First-principles data

Task: estimate the SevenNet-l3i5 (machine-learned potential) result for SnGeSiO6 (P312) (-4.5% biaxial strain in the (0001) plane, other dimensions held).
Answer: ΔE vs. the undeformed cell 68.64 meV per atom and half-trace of the in-plane stress tensor (compression negative) -26.89 GPa

Q: What does PET-OMat-S (machine-learned potential) give for CaLa2CuAl3Ge2 (Amm2, orthorhombic) (remark: without LO-TO splitting)?
A: The highest Γ-point phonon frequency is 261 cm^-1.